Calculated properties

Task: estimate the vdW-DF-cx result for Nb₂NiS₆ [C2/m, monoclinic].
Answer: D(E) averaged from about 0.4 eV below to about 0.4 eV above EF 0.206 states/eV per atom

Q: What does GGA-PBEsol give for zirconium incorporated on the hafnium sublattice (Zr_Hf) in Ti₅HfC₃ [C2/m, monoclinic] (site fraction 1/4)?
A: The D(E) averaged from about 0.4 eV below to about 0.4 eV above EF is 0.686 states/eV per atom.

Q: What does GGA-PBEsol give for antimony incorporated on the iron sublattice (Sb_Fe) in alpha-FeSi₂ (site fraction 1/8)?
A: The D(E) averaged from about 0.4 eV below to about 0.4 eV above EF is 0.423 states/eV per atom, the spin polarization near the Fermi level is 8.94 %, the total spin moment ms of the cell is 5.076 Bohr magnetons and the maximum site-projected spin moment is 0.778 Bohr magnetons.

Q: What does GGA-PBEsol give for a neutral O vacancy (6-fold site) in BaCaTa2O6 [P4/mmm] (30-atom cell)?
A: The D(E) averaged from about 0.4 eV below to about 0.4 eV above EF is 0.244 states/eV per atom.

Q: What does mBEEF give for Sc₂Y₂Ge₂N [I4/mmm, tetragonal]?
A: The D(E) averaged from about 0.4 eV below to about 0.4 eV above EF is 0.604 states/eV per atom.

Task: estimate the r²SCAN+SOC result for a neutral Ti vacancy in Ta2TiC3 [P-3m1] (48-atom cell).
Answer: D(E) averaged from about 0.4 eV below to about 0.4 eV above EF 0.259 states/eV per atom

Task: estimate the r²SCAN+rVV10 result for hydrogen incorporated on the nitrogen sublattice (H_N) in Pd₂Ca₄N [I4/mmm, tetragonal] (site fraction 1/5).
Answer: D(E) averaged from about 0.4 eV below to about 0.4 eV above EF 0.432 states/eV per atom

Q: What does r²SCAN give for the neutral carbon interstitial (Cᵢ) in ZnNi₄Ca₂P₃ [P4̄m2, tetragonal] (30 atoms per supercell)?
A: The D(E) averaged from about 0.4 eV below to about 0.4 eV above EF is 0.440 states/eV per atom.

Task: estimate the GGA-PBEsol result for gold incorporated on the platinum sublattice (Au_Pt) (site 2 of 4) in ZnPt₉Hf₂ [P4/mmm, tetragonal] (site fraction 1/18).
Answer: D(E) averaged from about 0.4 eV below to about 0.4 eV above EF 0.428 states/eV per atom

Q: What does GGA-PBEsol give for arsenic incorporated on the germanium sublattice (As_Ge) (next to 6 Os and 3 Sc) in OsScGe [P6̄2m, hexagonal] (site fraction 1/9)?
A: The D(E) averaged from about 0.4 eV below to about 0.4 eV above EF is 0.341 states/eV per atom.

Q: What does r²SCAN give for ordered Ge₂.₅Si₀.₅C [Pm, monoclinic]?
A: The D(E) averaged from about 0.4 eV below to about 0.4 eV above EF is 0.137 states/eV per atom.

Task: estimate the BLYP result for neutral antisite zinc on the tin sublattice (Zn_Sn) in SnZn₂Mg₃ [P4/mmm, tetragonal] (54 atoms per supercell).
Answer: D(E) averaged from about 0.4 eV below to about 0.4 eV above EF 0.356 states/eV per atom

Task: estimate the LDA result for CuAu₄ [C2/m, monoclinic].
Answer: D(E) averaged from about 0.4 eV below to about 0.4 eV above EF 0.283 states/eV per atom

Task: estimate the r²SCAN+rVV10 result for a neutral Y vacancy (next to 3 In, 3 Sn and 2 Y) in Y10In3Sn3 [P-62m] (32-atom cell).
Answer: D(E) averaged from about 0.4 eV below to about 0.4 eV above EF 0.849 states/eV per atom

Q: What does HISS give for aluminum incorporated on the boron sublattice (Al_B) (9-fold site) in Pd₅Ba₂B₄ [C2/m, monoclinic] (site fraction 1/12)?
A: The D(E) averaged from about 0.4 eV below to about 0.4 eV above EF is 0.227 states/eV per atom.

Q: What does LDA give for nickel incorporated on the copper sublattice (Ni_Cu) in Sn₄CuCo [P4/mmm, tetragonal] (site fraction 1/4)?
A: The D(E) averaged from about 0.4 eV below to about 0.4 eV above EF is 0.472 states/eV per atom.